Calculated properties

GGA-PBEsol predicts that IrCs2ClBr5 (No. 107) has a lowest optical phonon at the zone centre (negative if imaginary) of 39.96 cm⁻¹.
HSE06+D3(BJ) predicts that diantimony trioxide (No. 14) (-1.2% equibiaxial strain in (010)) has a lowest optical phonon at the zone centre (negative if imaginary) of 21.97 cm⁻¹.
LDA predicts that SnCaF6 (No. 149) (pressure: 8 GPa) has a lowest optical phonon at the zone centre (negative if imaginary) of 38.46 cm⁻¹, a mean electronic relative permittivity of 2.376, a long-wavelength refractive index (mean over directions) of 1.541 and a birefringence (extraordinary less ordinary index) of 0.026.
r²SCAN predicts that Zn2Hg2CdTe5 (No. 160) has a lowest optical phonon at the zone centre (negative if imaginary) of 17.16 cm⁻¹.
MACE-MPA-0 (machine-learned potential) gives MgZnCdSe3 (P1) a lowest optical phonon at the zone centre (negative if imaginary) of 41.03 cm⁻¹.
SOGGA gives SrCd2As2 (No. 164) a lowest optical phonon at the zone centre (negative if imaginary) of 61.12 cm⁻¹.
optPBE-vdW gives Na2TlPBr6 (R-3) a lowest optical phonon at the zone centre (negative if imaginary) of 29.34 cm⁻¹.
HSE gives ScZr2MgN (P4/mmm) (+2.4% biaxial strain in the (001) plane, other dimensions held) a lowest optical phonon at the zone centre (negative if imaginary) of 177.2 cm⁻¹.